Calculated properties

Compound; Theory; Remark; Hole barrier [eV]
BiCu on amorphous ZrO2; r²SCAN with HSE06 band edges; "a learned potential made the glass; doubtful"; 3.509
Au3Mg on a SiO2 substrate; r²SCAN with HSE06 band edges; "a learned potential made the glass; doubtful"; 5.262